{"compound": "trigonal Ta4Ga3C3", "space_group": "P-3m1", "system": "(0001) surface plane", "method": "r²SCAN", "γ_surf [J/m²]": 0.51}
{"compound": "AuCu3-type YTl3", "system": "(211) surface plane", "method": "r²SCAN", "γ_surf [J/m²]": 0.67}